Simulation summary

At the r2SCAN+D3(BJ) level, Ba₂MgCl₆ in P6̄2m shows a static dielectric constant ε0 of 22.1.
At the HSE06 level, Au₂AgNiIn₂ in C2 shows a DOS within ~0.2 eV of EF of 0.315 states/eV per atom.
At the PET-MAD-S 1.6 (machine-learned potential) level, CaAuAs in P6̄m2 (uniaxial strain ∥ [11̄00]: +1.5%) (remark: without LO-TO splitting) shows a top zone-centre optical mode of 160 cm⁻¹.
At the PBEsol level, Hg2Zn2STe3 in Pm (at 2 GPa) shows an atomic volume of 27.7 Å³/atom.